DFT results

Formula  Space group  System  Functional  Remark  Substitution energy [eV]
Mg2Au9Ag  P4/mmm  Pb substituting for Mg, 1 in 4  MACE-MPA-0 (machine-learned potential)  -  2.02
BaGa2Se4  Cccm  P substituting for Se (site 1 of 2), 1 in 16  r2SCAN+D3(BJ)  doubtful: it includes the strain energy of another functional's geometry  2.39
Ga5Al3N5P3  P3m1  In substituting for Ga (site 4 of 5), 1 in 15  DFT-PBEsol  -  1.70
Rh3Al  I4/mmm  Pb substituting for Al, 1 in 8  optPBE-vdW  doubtful: it includes the strain energy of another functional's geometry  2.54